With r2SCAN shifted to the HSE06 gap, we obtain for K3Pr2AcO6 in C2/m a zero-frequency electronic refractive index of 1.84, an electronic part of the relative permittivity (ε_el) of 3.38, a refractive index at 589 nm of 1.87, a birefringence in the long-wavelength limit of 0.088, a birefringence at 589 nm of 0.096 and an Abbe value of 36.